Computed values

## diffusion of the Si vacancy along the (112)[1-10] symmetric tilt grain boundary in C11b WSi2
r²SCAN results
remark: not checked against measurements
segregation energy relative to the same defect in bulk WSi2 (negative = favourable): -1.27 eV